Calculated properties

Br migration along the fcc Rh Σ11 (113)[1-10] symmetric tilt GB / RPBE (remark: the same calculation in r2SCAN missed its lab check) / energy of the substitutional Br above the most stable state of Br there 0.00 eV / energy of the pair of substitutional Br and a vacancy on Rh sites above the most stable state of Br there 0.40 eV / energy of the Br interstitial or interstitialcy above the most stable state of Br there 2.54 eV